DFT results

DD-PBE0 on HSE06 geometries predicts that Ga on Ti's site next to Ga on Ti's site in rutile TiO2 (P42/mnm) (charge -1, spin 1/2, about C2 symmetry, nucleus: Ti with 6 O at 1.92 to 2.01 Å, 4.53 Å from the atom with the most spin, mean of 2 alike) (remark: this charge is never the stable one) has an isotropic hyperfine parameter a for ⁴⁷Ti of -0.31 MHz, a ⁴⁷Ti anisotropic hyperfine coupling b (A∥ = a + 2b) of -0.12 MHz, a nuclear quadrupole coupling constant CQ of ⁴⁷Ti of -19.9 MHz and a spin density integrated over the atom's Voronoi cell of 0.000 electrons.